Simulation summary

- Y3Sb3V2O14 (C2): PBE+U largest atomic spin magnetic moment 2.710 Bohr magnetons